r²SCAN+rVV10 run on Nb2CCl2 (space group P-3m1) finished: formation energy from the elements = -1.25 eV/atom